When the etch step (*O)3Si(NH2) + HF(g) + H2O(g) → (*O)2SiF(NH2) + *OH + H2O(g) (HF breaking the Si-O back bond, with H2O as the proton's relay) on hydroxylated (101) face of α-cristobalite (SiO2) bearing 4.9 Q³ silanols per nm² (periodic slab with a lateral area of 1.63 nm²) is calculated with HSE06-D3(BJ)//r2SCAN+rVV10 with a ωB97M-V cluster correction (remark: not checked against measurements), the co-adsorption energy of both molecules before reaction (negative if bound) is -1.23 eV, the reaction energy (from the separated reactants to the separated products) is 0.30 eV and the reaction energy (from the separated reactants to the adsorbed products, before desorption) is -0.21 eV.